Calculated properties

## CoFe4(1 0 0) slab (space group C2/m), t_film = 10.4 Å
LDA results
remark: doubtful: it includes the strain energy of another functional's geometry
surface energy: 4.06 J/m2

## rock salt KCl(1 1 0) slab (space group Fm-3m), t_film = 6.6 Å
PET-OMat-S+D3(BJ) (machine-learned potential) results
surface energy: 0.37 J/m2
experimental value: KCl (Fm-3m): surface energy = 0.11 J/m² (298 K)

## Li3PS4 (space group I-42m), (100) surface, 14.0 Å film
PET-OMat-S (machine-learned potential) results
surface energy: 0.44 J/m2

## wurtzite InSb(10-10) slab (space group P63mc), t_film = 4.1 Å
PBE results
surface energy: 0.28 J/m2